| Compound | Symmetry | Case | Functional | Remark | Result | experiment |
|---|---|---|---|---|---|---|
| Ti2GeN | P63/mmc | +6.75% shear strain between [0001] and [1-100] | vdW-DF-cx | - | density of states within about 0.2 eV of the Fermi level 0.549 states/eV per atom | - |
| HgSnS | P3m1 | - | r²SCAN | - | volume 27.6 Å³/atom | - |
| Ta<sub>2</sub>C (tantalum hemicarbide) | I4/mcm | - | r²SCAN | - | density of states within about 0.2 eV of the Fermi level 0.426 states/eV per atom | - |
| NbPd<sub>2</sub>Al | P6<sub>3</sub>/mmc | lattice parameters set to HfPd<sub>2</sub>Al values | PBEsol | - | density of states within about 0.2 eV of the Fermi level 0.751 states/eV per atom | - |
| GaAs (gallium arsenide) | P6<sub>3</sub>/mmc | - | MACE-MPA-0 (machine-learned potential) | - | elastic constant C44 27.61 GPa; Poisson's ratio (Hill average) 0.347; longitudinal speed of sound in a polycrystal 4.087 km/s; transverse speed of sound in a polycrystal 1.977 km/s; elastic Debye temperature 245.7 K | GaAs (F-43m): Poisson's ratio = 0.24, longitudinal speed of sound = 5.15 km/s (acoustic velocity for backward Brillouin scattering), transverse speed of sound = 3.35 km/s (300 K); GaAs (cubic, F-43m): Debye temperature = 344 K |
| VNi<sub>7</sub> | Fm-3m | - | LDA | doubtful | bulk modulus 259 GPa | - |
| Hf<sub>3</sub>Pd<sub>4</sub>Si<sub>4</sub> | Immm | - | PET-OMat-S (machine-learned potential) | - | bulk modulus 166 GPa | - |
| HfPtSe<sub>2</sub>Te<sub>2</sub> | P3m1 | - | TM | - | density of states within about 0.2 eV of the Fermi level 0.142 states/eV per atom | - |